At the r²SCAN level, a random solid solution of Nb0.25Mn0.75B2 (P6/mmm) shows a mixing energy of 39.7 meV/atom, an interaction parameter of 0.635 eV per shared site, a density of 5.65 g/cm³ and a volume above Vegard's law of 2.7 %. At the r2SCAN+rVV10 with HSE06 band edges level, C replacing Bi in Ba2MgBi2 (Cmc21) (4a (0, 0.17, 0.73)) shows a unpaired electrons (charge 0) of 1 and a unpaired electrons (charge -1) of 0.00. According to r2SCAN+U, a (100)-oriented K2NaNiF6 surface (I4/mmm) (2 F termination above K2NaNiF2) has a computed gap at face of 0.47 eV. At the r2SCAN+rVV10 with HSE06 band edges level, an O vacancy in anti-CdCl2-type cesium oxide (R-3m) (remark: further charges may be stable) shows a unpaired electrons (charge +2) of 0.00 and a unpaired electrons (charge +1) of 1.